Calculated properties

Within ωB97M-V//ωB97X-D3(BJ), Se(SiH3)⁺ formation from gas-phase SeH(SiH3) (e⁻ + SeH(SiH3) → Se(SiH3)⁺ + H + 2e⁻) (remark: not checked against measurements) is found to have a thermochemical threshold Eth(0 K) of 12.30 eV.
Within ωB97M-V//ωB97X-D3(BJ), the gas-phase dissociative ionization e⁻ + SnS2 → SnS⁺ + S + 2 e⁻ (remark: not checked against measurements) is found to have a thermochemical threshold Eth(0 K) of 11.43 eV.
dissociative attachment of a free electron to an isolated CH molecule to form C⁻ and H was studied in B2GP-PLYP-D3(BJ)//ωB97X-D3(BJ) (remark: not checked against measurements), where its thermochemical threshold Eth(0 K) equals 2.18 eV.
Within CCSD(T)//ωB97X-D3(BJ), TiCl3⁺ formation from gas-phase TiCl3I (e⁻ + TiCl3I → TiCl3⁺ + I + 2e⁻) (remark: not checked against measurements; some of this molecule's thresholds have a large triples correction) is found to have a thermochemical threshold Eth(0 K) of 11.34 eV.
Within B2GP-PLYP-D3(BJ)//ωB97X-D3(BJ), the gas-phase dissociative electron attachment e⁻ + MoMe(CO) → Mo(CO) + CH3⁻ (remark: not checked against measurements) is found to have a thermochemical threshold Eth(0 K) of 2.70 eV.
the gas-phase ion-pair formation e⁻ + SnH2(OMe2) → SnH(OMe2)⁺ + H⁻ + e⁻ was studied in CCSD(T)//ωB97X-D3(BJ) (remark: not checked against measurements), where its thermochemical threshold Eth(0 K) equals 7.99 eV.
Within CCSD(T)//ωB97X-D3(BJ), the gas-phase reaction e + Sr(OH)2 → OH⁺ + Sr(OH) + 2e (remark: not checked against measurements) is found to have a thermochemical threshold Eth(0 K) of 17.39 eV.
Within CCSD(T)//ωB97X-D3(BJ), dissociative electron attachment to gas-phase GeCl(NH2) yielding Ge(NH2)⁻ + Cl (remark: not checked against measurements) is found to have a thermochemical threshold Eth(0 K) of 3.91 eV.
the gas-phase dissociative ionization e⁻ + BOF → BF⁺ + O + 2 e⁻ was studied in PBE0-D3(BJ)//ωB97X-D3(BJ) (remark: not checked against measurements), where its thermochemical threshold Eth(0 K) equals 18.30 eV.
Within PBE0-D3(BJ)//ωB97X-D3(BJ), the gas-phase ion-pair formation e⁻ + CH2FCN → CH2F⁺ + CN⁻ + e⁻ (parent molecule: fluoroacetonitrile) (remark: not checked against measurements) is found to have a thermochemical threshold Eth(0 K) of 10.32 eV.
the Ni(C2H4)⁻ + CO channel of dissociative attachment to Ni(C2H4)(CO) in the gas phase was studied in ωB97M-V//ωB97X-D3(BJ) (remark: not checked against measurements), where its thermochemical threshold Eth(0 K) equals 1.67 eV.
Within ωB97M-V//ωB97X-D3(BJ), the gas-phase dissociative ionization e⁻ + FeH(CO)2 → Fe(CO)2⁺ + H + 2 e⁻ (remark: not checked against measurements; a ground state's spin is unsure) is found to have a thermochemical threshold Eth(0 K) of 8.76 eV.
the polar dissociation of an isolated CoCl(CO)2 molecule to Co(CO)2⁺ and Cl⁻ by electron impact was studied in PBE0-D3(BJ)//ωB97X-D3(BJ) (remark: not checked against measurements), where its thermochemical threshold Eth(0 K) equals 7.25 eV.
dissociative electron ionisation of an isolated ZnI molecule (products: Zn, I⁺, 2 e⁻) was studied in B2GP-PLYP-D3(BJ)//ωB97X-D3(BJ) (remark: not checked against measurements), where its thermochemical threshold Eth(0 K) equals 11.35 eV.
Within B2GP-PLYP-D3(BJ)//ωB97X-D3(BJ), the electron-induced loss of a singly charged iodine cation from gas-phase NiOI leaving neutral NiO and 2 free electrons (remark: not checked against measurements; includes a large, rough spin-orbit shift; spin-contaminated) is found to have a thermochemical threshold Eth(0 K) of 12.84 eV.
the gas-phase ion-pair formation e⁻ + C3F8 → i-C3F7⁺ + F⁻ + e⁻ (parent molecule: octafluoropropane) was studied in PBE0-D3(BJ)//ωB97X-D3(BJ) (remark: not checked against measurements), where its thermochemical threshold Eth(0 K) equals 11.62 eV.